Calculated properties

formula & case & method & remark & initial-state O 1s binding-energy shift (relative to its element's mean in the defect-free film) [eV] & initial-state O 1s binding-energy shift (relative to the same atom without the defect) [eV] \\
\hline
am-InGaZnO$_4$ & O atom (bonded to 1 In, 1 Ga and 1 Zn; 2.72 Å from the defect) at an O vacancy holding one H (charge -1; as H on metal; the missing O was bonded to 2 Ga and 1 Zn; nearest metals Zn at 1.6 Å, Ga at 1.8 Å, Ga at 1.9 Å, Zn at 3.2 Å and In at 3.3 Å) & r2SCAN meta-GGA & not checked against measurements; a learned potential made the glass; it may ionize in a larger cell; metals trap two of the electrons, and in HSE06 such forms are almost never as stable as charge +1; without the cell's charged background, about 0.2 eV higher per unit of positive charge; with the core hole its sign may differ & -0.71 & -0.10 \\